Computed values

- indium monotelluride (InTe) (C2/m), at 1.5 GPa: r2SCAN+D3(BJ) (remark: doubtful: it includes the strain energy of another functional's geometry) enthalpy relative to the R3m structure 10.76 meV/atom
- Li2MnV3O8 (R-3m), at 2 GPa: MACE-MPA-0 (machine-learned potential) enthalpy relative to the R3m structure 19.44 meV/atom
- Na1 S3 Ta1 (Cc), at 2 GPa: PBEsol enthalpy relative to the R3m structure -123.5 meV/atom
- strontium hafnate (SrHfO3) (P4mm), at 10 GPa: PBE (remark: doubtful: it includes the strain energy of another functional's geometry) enthalpy relative to the R3m structure 0.010 meV/atom